Q: What does r2SCAN give for the (010) surface of Hg2CdZnS4 (Cm)?
A: The γ_surf is 0.34 J m⁻².

Task: estimate the r2SCAN+rVV10 result for Ag12TcAs3Se16 (Cm).
Answer: ρ_calc 6.07 g cm⁻³, formation energy with respect to competing phases 81 meV per atom and cohesive energy per atom 3.11 eV atom⁻¹

Task: estimate the r2SCAN, from the Fermi surface result for LuRu2Si2 (I4/mmm).
Answer: ⟨ωp⟩ 4.72 eV

Q: What does r2SCAN give for Gd25Rh53 (P-3m1)?
A: The shear modulus μ is 61 GPa and the E-modulus is 164 GPa.